{"formula": "beta-dimolybdenum nitride", "xc": "r2SCAN", "mass density [g/cm3]": 9.53, "atomisation energy per atom [eV atom⁻¹]": 5.67, "DOS(E_F) [per eV per atom]": 0.68, "observed": "density 9.3 g/cm³ (β, tetragonal)"}
{"formula": "rhombohedral Nb3Mo2B12", "sg": "R-3m, no. 166", "xc": "r2SCAN", "mass density [g/cm3]": 6.36, "E_compound − E_competing phases [meV/atom]": 18, "atomisation energy per atom [eV atom⁻¹]": 6.74, "DOS(E_F) [per eV per atom]": 0.24}
{"formula": "rhombohedral Ni10Ge3O16", "sg": "R-3m, no. 166", "xc": "r2SCAN+U", "mass density [g/cm3]": 6.18, "E_compound − E_competing phases [meV/atom]": -3}
{"formula": "tetragonal CsCuO", "sg": "I4/mmm, no. 139", "xc": "r2SCAN+U", "mass density [g/cm3]": 4.82, "E_compound − E_competing phases [meV/atom]": -53}